Computed values

| crystal | case | functional | remark | C_Q (e²qQ/h) of ¹⁷O [MHz] | asymmetry ηQ of the quadrupole coupling tensor |
|---|---|---|---|---|---|
| amorphous InGaZnO4 of low density (4.75 g/cm³) | O atom (neighbours Ga at 1.82 Å (which has 4 O), Zn at 1.86 Å (3 O), Zn at 1.88 Å (3 O); 3.32 Å from the defect) at an O vacancy (charge 0; the missing O was bonded to 1 In, 1 Ga and 1 Zn; nearest metals In at 1.7 Å, Ga at 1.7 Å, Zn at 2.4 Å, Ga at 3.0 Å and Zn at 3.7 Å) | DFT-r2SCAN | such values missed their lab check; a learned potential made the glass | 5.12 | 0.15 |